Crystal & Symmetry & Method & Debye temperature Θ$_{D}$ from the average sound velocity [K] \\
\hline
GaGe$_{3}$C$_{3}$N & Pm & HSE06 & 727.3 \\
double perovskite CoFeLa$_{2}$O$_{6}$ & R-3 & PET-OMat-S (machine-learned potential) & 502.6 \\
InHg$_{2}$CsSe$_{4}$ & I222 & GGA-PBEsol & 120.6 \\
ordered Mg$_{0.5}$Cd$_{0.5}$S & P-4m2 & r²SCAN & 271.1 \\
Sc2TaC2 & C2/c & r²SCAN & 553.1 \\
RuSn3Pb5 & Amm2 & MACE-MPA-0 (machine-learned potential) & 106.2 \\
ordered Hf$_{0.5}$Ti$_{0.5}$WO$_{4}$ & Imm2 & GGA-PBEsol & 488.4 \\
AuBS2 & P21 & PET-OMat-S (machine-learned potential) & 264.7 \\